Simulation summary

[r2SCAN+U] Sr3Mn2O6 in R-3m: ρ = 4.69 g/cm^3
[r²SCAN] LaRh2Cu2B in Cmm2: ρ = 8.93 g/cm^3, E_compound − E_competing phases = 8 meV per atom, E_coh per atom = 5.30 eV atom⁻¹, total DOS at the Fermi energy = 0.41 per eV per atom
[r2SCAN+rVV10] GeAs4Te5 in P3m1: ρ = 6.08 g/cm^3, E_compound − E_competing phases = 60 meV per atom, E_coh per atom = 2.84 eV atom⁻¹
[r²SCAN] KEuCu2Te4 in P4mm: ρ = 6.23 g/cm^3, E_compound − E_competing phases = 28 meV per atom, E_coh per atom = 3.27 eV atom⁻¹, total DOS at the Fermi energy = 0.49 per eV per atom
[r²SCAN] Zr5Pb3 in P6_3/mcm: ρ = 9.47 g/cm^3, E_compound − E_competing phases = -29 meV per atom, E_coh per atom = 4.98 eV atom⁻¹, total DOS at the Fermi energy = 0.56 per eV per atom
[r2SCAN+rVV10] BiPt2Te3 in P-3m1: ρ = 10.71 g/cm^3, E_compound − E_competing phases = 4 meV per atom, E_coh per atom = 4.11 eV atom⁻¹, total DOS at the Fermi energy = 0.40 per eV per atom
[r2SCAN+U] Ba3FeSbO7 in I4mm: ρ = 6.43 g/cm^3, E_compound − E_competing phases = 2 meV per atom
[r2SCAN+D4] PH3S in P-1: ρ = 1.49 g/cm^3
[r2SCAN+U] iron phosphate in Pbca: ρ = 2.63 g/cm^3, E_compound − E_competing phases = 30 meV per atom [experiment: density = 2.663 g/cm³ (ζ, crystal structure)]
[r²SCAN] KCu4(PO4)3 in P-1: ρ = 4.04 g/cm^3, E_compound − E_competing phases = 1 meV per atom, E_coh per atom = 4.82 eV atom⁻¹
[r²SCAN] perovskite potassium magnesium fluoride in Pm-3m: ρ = 3.17 g/cm^3, E_compound − E_competing phases = -32 meV per atom, E_coh per atom = 4.62 eV atom⁻¹ [experiment: density = 3.2 g/cm³]
[r2SCAN+U] TlFeO2 in Ima2: ρ = 7.47 g/cm^3, E_compound − E_competing phases = -15 meV per atom
[r2SCAN+rVV10] ZnMnGa4Se8 in P-4: ρ = 5.06 g/cm^3, E_compound − E_competing phases = 1 meV per atom, E_coh per atom = 3.54 eV atom⁻¹
[r2SCAN+U] rhombohedral FeF3 in R-3c: ρ = 3.65 g/cm^3, E_compound − E_competing phases = -275 meV per atom [experiment: density = 3.52 g/cm³ (293 K)]
[r2SCAN+rVV10] O3-type potassium chromite: ρ = 4.33 g/cm^3, E_compound − E_competing phases = -70 meV per atom, E_coh per atom = 4.80 eV atom⁻¹
[r²SCAN] MoBr6Cl2 in P2_1/m: ρ = 3.65 g/cm^3, E_compound − E_competing phases = 46 meV per atom, E_coh per atom = 2.27 eV atom⁻¹
[r2SCAN+rVV10] Be2(BO3)Br in C2: ρ = 2.82 g/cm^3, E_coh per atom = 5.96 eV atom⁻¹
[r2SCAN+rVV10] ZrZn in R-3m: ρ = 7.24 g/cm^3, E_compound − E_competing phases = 23 meV per atom, E_coh per atom = 4.13 eV atom⁻¹, total DOS at the Fermi energy = 0.61 per eV per atom
[r²SCAN] LiAl(CN2)2 in Pnnm: ρ = 2.41 g/cm^3, E_compound − E_competing phases = 16 meV per atom, E_coh per atom = 5.58 eV atom⁻¹
[vdW-DF3-opt2] molybdenum trichloride in P-62m: ρ = 3.52 g/cm^3 [experiment: MoCl3 (phase not stated): density = 3.74 g/cm³]
[r2SCAN+D4] Hg3(HF2)F in C2/m: ρ = 9.51 g/cm^3, E_compound − E_competing phases = 64 meV per atom
[r²SCAN] NaTl2Sb in P4/mmm: ρ = 8.11 g/cm^3, E_compound − E_competing phases = 76 meV per atom, E_coh per atom = 2.11 eV atom⁻¹, total DOS at the Fermi energy = 0.65 per eV per atom
[r²SCAN] Co4ZnAl3 in Im-3m: ρ = 7.03 g/cm^3, E_compound − E_competing phases = 45 meV per atom, E_coh per atom = 4.26 eV atom⁻¹, total DOS at the Fermi energy = 0.25 per eV per atom
[r²SCAN] silver pyrosilicate in P2/c: ρ = 6.72 g/cm^3, E_compound − E_competing phases = 19 meV per atom, E_coh per atom = 4.38 eV atom⁻¹ [experiment: density = 6.58 g/cm³ (monoclinic, single crystal)]